Calculated properties

compound	case	method	remark	length of the hop over the barrier [Å]	largest net move of an atom of the glass in the hop over the barrier [Å]	barrier of that single hop from its shallower side (at coarser settings) [eV]	barrier of that single hop from its deeper side (at coarser settings) [eV]
vitreous HfAl2O5	one He atom, at one cell's bottleneck, in a ring of 2 Al, 3 Hf and 5 O atoms, centred 1.63 Å from the nearest atom of the undisturbed glass, closest contact He to O 1.99 Å	r2SCAN+rVV10	a learned potential made the glass	3.0	0.2	0.62	0.69